Computed values

Q: What does r2SCAN with half a core hole give for an O atom (neighbours Ga at 1.85 Å (which has 5 O), Ga at 1.86 Å (5 O), Zn at 1.99 Å (4 O)) in amorphous Ga-Zn oxide (Ga:Zn = 5:1) (defect-free, quenched sample 1, 1 eV broadening, energy scale calibrated to ZnO's measured peak) (remark: such values missed their lab check; a learned potential made the glass)?
A: The onset of the O K-edge absorption (where the cross-section reaches 0.25 Mb) is 532.49 eV, the centroid of the O K-edge absorption (over 528 to 548 eV) is 539.42 eV, the peak energy of the O K-edge absorption (1st of 3 peaks) is 535.5 eV, the peak energy of the O K-edge absorption (2nd of 3 peaks) is 539.3 eV and the peak energy of the O K-edge absorption (3rd of 3 peaks) is 544.0 eV.

Task: estimate the r2SCAN with half a core hole result for an O atom (neighbours Zn at 1.96 Å (which has 4 O), In at 2.10 Å (4 O), In at 2.24 Å (6 O), In at 2.37 Å (6 O)) in a-InGaZnO4 obtained at a quenching rate of 270 K ps⁻¹ (defect-free quenched configuration #6, spectral broadening 1 eV, measured ZnO peak used as the energy calibration standard) (remark: such values missed their lab check; a learned potential made the glass).
Answer: onset of the O K-edge absorption (where the cross-section reaches 0.25 Mb) 531.43 eV, centroid of the O K-edge absorption (over 528 to 548 eV) 538.23 eV, peak energy of the O K-edge absorption (1st of 2 peaks) 534.7 eV and peak energy of the O K-edge absorption (2nd of 2 peaks) 536.9 eV

Q: What does LAK with a full core hole on r2SCAN geometries give for an O atom (neighbours Ga at 1.90 Å (which has 5 O), Zn at 1.99 Å (4 O), Zn at 2.03 Å (4 O), In at 2.61 Å (6 O)) in amorphous 2:1:3 indium-gallium-zinc oxide (defect-free quenched configuration #1, spectral broadening 1 eV, measured ZnO peak used as the energy calibration standard) (remark: such values missed their lab check; a learned potential made the glass)?
A: The onset of the O K-edge absorption (where the cross-section reaches 0.25 Mb) is 532.03 eV, the centroid of the O K-edge absorption (over 528 to 548 eV) is 538.28 eV, the peak energy of the O K-edge absorption (1st of 3 peaks) is 534.5 eV, the peak energy of the O K-edge absorption (2nd of 3 peaks) is 537.2 eV and the peak energy of the O K-edge absorption (3rd of 3 peaks) is 545.2 eV.

Q: What does r2SCAN with a full core hole give for an O atom (neighbours Zn at 1.93 Å (which has 4 O), Zn at 1.97 Å (4 O), Zn at 2.02 Å (4 O), Zn at 2.05 Å (4 O)) in amorphous GaZnO_x (Ga/Zn = 1/5) (defect-free quenched configuration #2, spectral broadening 1 eV, measured ZnO peak used as the energy calibration standard) (remark: such values missed their lab check; a learned potential made the glass)?
A: The onset of the O K-edge absorption (where the cross-section reaches 0.25 Mb) is 532.32 eV, the centroid of the O K-edge absorption (over 528 to 548 eV) is 538.31 eV, the peak energy of the O K-edge absorption (1st of 2 peaks) is 535.2 eV and the peak energy of the O K-edge absorption (2nd of 2 peaks) is 544.1 eV.

Q: What does r2SCAN with a full core hole give for an O atom (neighbours Ga at 1.85 Å (which has 5 O), Ga at 1.94 Å (5 O), Ga at 1.97 Å (5 O)) in amorphous GaZnO_x (Ga/Zn = 2/1) (defect-free quenched configuration #2, spectral broadening 1 eV, measured ZnO peak used as the energy calibration standard) (remark: such values missed their lab check; a learned potential made the glass)?
A: The onset of the O K-edge absorption (where the cross-section reaches 0.25 Mb) is 532.49 eV, the centroid of the O K-edge absorption (over 528 to 548 eV) is 538.94 eV, the peak energy of the O K-edge absorption (1st of 3 peaks) is 534.0 eV, the peak energy of the O K-edge absorption (2nd of 3 peaks) is 539.4 eV and the peak energy of the O K-edge absorption (3rd of 3 peaks) is 542.6 eV.

Q: What does r2SCAN with a full core hole give for an O atom (neighbours Ga at 1.80 Å (which has 4 O), Zn at 1.98 Å (4 O), Ga at 2.02 Å (5 O)) in amorphous GaZnO_x (Ga/Zn = 1/1) (defect-free quenched configuration #6, spectral broadening 1 eV, measured ZnO peak used as the energy calibration standard) (remark: such values missed their lab check; a learned potential made the glass)?
A: The onset of the O K-edge absorption (where the cross-section reaches 0.25 Mb) is 531.89 eV, the centroid of the O K-edge absorption (over 528 to 548 eV) is 538.58 eV, the peak energy of the O K-edge absorption (1st of 3 peaks) is 535.2 eV, the peak energy of the O K-edge absorption (2nd of 3 peaks) is 538.0 eV and the peak energy of the O K-edge absorption (3rd of 3 peaks) is 541.2 eV.

Q: What does r2SCAN with a full core hole give for an O atom (neighbours Ga at 1.84 Å (which has 5 O), Ga at 1.85 Å (5 O), In at 2.17 Å (6 O)) in amorphous InGaO_x (In/Ga = 1/2) (defect-free quenched configuration #6, spectral broadening 1 eV, measured ZnO peak used as the energy calibration standard) (remark: such values missed their lab check; a learned potential made the glass)?
A: The onset of the O K-edge absorption (where the cross-section reaches 0.25 Mb) is 532.37 eV, the centroid of the O K-edge absorption (over 528 to 548 eV) is 538.93 eV, the peak energy of the O K-edge absorption (1st of 4 peaks) is 534.6 eV, the peak energy of the O K-edge absorption (2nd of 4 peaks) is 536.5 eV, the peak energy of the O K-edge absorption (3rd of 4 peaks) is 540.7 eV and the peak energy of the O K-edge absorption (4th of 4 peaks) is 544.6 eV.

Q: What does LAK with a full core hole on r2SCAN geometries give for an O atom (neighbours Zn at 1.92 Å (which has 4 O), In at 2.05 Å (5 O), In at 2.12 Å (5 O); 2.5 Å from the defect) at an O vacancy (charge +2; the missing O was bonded to 3 In and 1 Zn; nearest metals In at 2.3 Å, In at 2.5 Å, In at 2.6 Å, In at 2.8 Å and Zn at 2.9 Å) in amorphous InZnO_x (In/Zn = 2/1) (1 eV broadening, energies calibrated against the measured ZnO peak) (remark: such values missed their lab check; a learned potential made the glass; includes a lasting rearrangement of the glass)?
A: The onset of the O K-edge absorption (where the cross-section reaches 0.25 Mb) is 531.04 eV, the centroid of the O K-edge absorption (over 528 to 548 eV) is 538.38 eV, the peak energy of the O K-edge absorption (1st of 5 peaks) is 532.8 eV, the peak energy of the O K-edge absorption (2nd of 5 peaks) is 537.1 eV, the peak energy of the O K-edge absorption (3rd of 5 peaks) is 539.8 eV and the peak energy of the O K-edge absorption (4th of 5 peaks) is 542.2 eV.

Q: What does LAK with a full core hole on r2SCAN geometries give for an O atom (neighbours Zn at 1.97 Å (which has 4 O), In at 2.09 Å (5 O), In at 2.17 Å (6 O), In at 2.28 Å (5 O)) in amorphous In-Zn oxide (In:Zn = 1:2) (defect-free, quenched sample 6, 1 eV broadening, energy scale calibrated to ZnO's measured peak) (remark: such values missed their lab check; a learned potential made the glass)?
A: The onset of the O K-edge absorption (where the cross-section reaches 0.25 Mb) is 531.57 eV, the centroid of the O K-edge absorption (over 528 to 548 eV) is 538.50 eV, the peak energy of the O K-edge absorption (1st of 2 peaks) is 533.0 eV and the peak energy of the O K-edge absorption (2nd of 2 peaks) is 537.7 eV.

Task: estimate the r2SCAN with half a core hole result for an O atom (neighbours Ga at 1.86 Å (which has 4 O), Zn at 2.10 Å (5 O), In at 2.13 Å (6 O), In at 2.44 Å (5 O)) in amorphous In-Ga-Zn oxide (In:Ga:Zn = 3:2:1) (defect-free, quenched sample 2, 1 eV broadening, energy scale calibrated to ZnO's measured peak) (remark: such values missed their lab check; a learned potential made the glass).
Answer: onset of the O K-edge absorption (where the cross-section reaches 0.25 Mb) 532.12 eV, centroid of the O K-edge absorption (over 528 to 548 eV) 538.60 eV, peak energy of the O K-edge absorption (1st of 3 peaks) 534.8 eV, peak energy of the O K-edge absorption (2nd of 3 peaks) 537.2 eV and peak energy of the O K-edge absorption (3rd of 3 peaks) 539.2 eV

Task: estimate the LAK with a full core hole on r2SCAN geometries result for a random O atom in amorphous In-Ga-Zn oxide (In:Ga:Zn = 1:3:2) (defect-free) (remark: such values missed their lab check; a learned potential made the glass).
Answer: onset of the O K-edge absorption (where the cross-section reaches 0.25 Mb, with 1 eV broadening, calibrated to ZnO's measured peak, mean over 64 sites) 532.34 eV, onset of the O K-edge absorption (where the cross-section reaches 0.25 Mb, with 1 eV broadening, calibrated to ZnO's measured peak, lowest of 64 sites) 531.23 eV, onset of the O K-edge absorption (where the cross-section reaches 0.25 Mb, with 1 eV broadening, calibrated to ZnO's measured peak, highest of 64 sites) 533.26 eV, scatter (1σ) of the onset of the O K-edge absorption (over 64 sites) 0.45 eV, onset of the O K-edge absorption (where the cross-section reaches 0.25 Mb, with 1 eV broadening, calibrated to ZnO's measured peak, mean over the 17 sites where it's bonded to 2 Ga and 1 Zn) 532.58 eV and onset of the O K-edge absorption (where the cross-section reaches 0.25 Mb, with 1 eV broadening, calibrated to ZnO's measured peak, mean over the 7 sites where it's bonded to 3 Ga) 532.90 eV

Q: What does r2SCAN with a full core hole give for an O atom (of a hydroxyl; neighbours In at 2.14 Å (which has 6 O), In at 2.25 Å (6 O), In at 2.30 Å (6 O); H at 0.989 Å; 0.99 Å from the defect) at interstitial H (charge +1; as a hydroxyl; nearest metals In at 2.4 Å, In at 2.6 Å, In at 2.7 Å, In at 2.8 Å and In at 3.1 Å) in amorphous In-Ga-Zn oxide (In:Ga:Zn = 10:1:1) (1 eV broadening, energy scale calibrated to ZnO's measured peak) (remark: such values missed their lab check; a learned potential made the glass)?
A: The onset of the O K-edge absorption (where the cross-section reaches 0.25 Mb) is 533.38 eV, the centroid of the O K-edge absorption (over 528 to 548 eV) is 539.42 eV, the peak energy of the O K-edge absorption (1st of 3 peaks) is 536.4 eV, the peak energy of the O K-edge absorption (2nd of 3 peaks) is 538.6 eV and the peak energy of the O K-edge absorption (3rd of 3 peaks) is 540.7 eV.

Q: What does r2SCAN with half a core hole give for an O atom (neighbours In at 2.08 Å (which has 5 O), In at 2.21 Å (5 O), Zn at 2.22 Å (6 O), In at 2.40 Å (5 O)) in amorphous 5:1:6 indium-gallium-zinc oxide (defect-free quenched configuration #7, spectral broadening 1 eV, measured ZnO peak used as the energy calibration standard) (remark: such values missed their lab check; a learned potential made the glass)?
A: The onset of the O K-edge absorption (where the cross-section reaches 0.25 Mb) is 530.97 eV, the centroid of the O K-edge absorption (over 528 to 548 eV) is 537.95 eV, the peak energy of the O K-edge absorption (1st of 3 peaks) is 532.8 eV, the peak energy of the O K-edge absorption (2nd of 3 peaks) is 534.8 eV and the peak energy of the O K-edge absorption (3rd of 3 peaks) is 537.9 eV.

Task: estimate the r2SCAN with a full core hole result for an O atom (of a hydroxyl; neighbours In at 2.16 Å (which has 6 O), In at 2.45 Å (6 O); H at 0.970 Å; 0.97 Å from the defect) at interstitial H (charge +1; as a hydroxyl; nearest metals In at 2.5 Å, In at 2.7 Å, Ga at 3.0 Å, In at 3.2 Å and In at 3.3 Å) in amorphous In-Ga-Zn oxide (In:Ga:Zn = 1:4:1) (1 eV broadening, energy scale calibrated to ZnO's measured peak) (remark: such values missed their lab check; a learned potential made the glass).
Answer: onset of the O K-edge absorption (where the cross-section reaches 0.25 Mb) 532.87 eV, centroid of the O K-edge absorption (over 528 to 548 eV) 538.80 eV, peak energy of the O K-edge absorption (1st of 2 peaks) 535.4 eV and peak energy of the O K-edge absorption (2nd of 2 peaks) 539.9 eV

Task: estimate the r2SCAN with a full core hole result for an O atom (neighbours Ga at 1.90 Å (which has 5 O), In at 2.05 Å (6 O), In at 2.07 Å (6 O)) in amorphous 2:1:1 indium-gallium-zinc oxide (defect-free quenched configuration #8, spectral broadening 1 eV, measured ZnO peak used as the energy calibration standard) (remark: such values missed their lab check; a learned potential made the glass).
Answer: onset of the O K-edge absorption (where the cross-section reaches 0.25 Mb) 531.87 eV, centroid of the O K-edge absorption (over 528 to 548 eV) 538.71 eV, peak energy of the O K-edge absorption (1st of 2 peaks) 533.7 eV and peak energy of the O K-edge absorption (2nd of 2 peaks) 538.0 eV

Q: What does r2SCAN with half a core hole give for an O atom (neighbours Ga at 1.87 Å (which has 4 O), Ga at 1.91 Å (3 O), Ga at 1.95 Å (5 O); 3.55 Å from the defect) at an O vacancy (charge 0; the missing O was bonded to 4 Ga; nearest metals Ga at 2.0 Å, Ga at 2.1 Å, Ga at 2.3 Å, Ga at 2.3 Å and Ga at 3.1 Å) in amorphous Ga2O3 (1 eV broadening, energy scale calibrated to ZnO's measured peak) (remark: such values missed their lab check; a learned potential made the glass)?
A: The onset of the O K-edge absorption (where the cross-section reaches 0.25 Mb) is 531.93 eV, the centroid of the O K-edge absorption (over 528 to 548 eV) is 539.14 eV, the peak energy of the O K-edge absorption (1st of 2 peaks) is 535.7 eV and the peak energy of the O K-edge absorption (2nd of 2 peaks) is 539.7 eV.